formula	symmetry	functional	bulk modulus [GPa]
NbGeH	P-6m2	r2SCAN	167
Y3BiS6	P2_1/m	r2SCAN	71
Ta5Ga2C3	R-3m	r2SCAN	230
Ca3Ti5O12	R-3c	r2SCAN+U	123